crystal  space group  method  remark  top zone-centre optical mode [cm^-1]
VGaNaO4  P2/c  r2SCAN+U  without LO-TO splitting  711
HgYCsSe3  Cmcm  HSEsol  without LO-TO splitting  211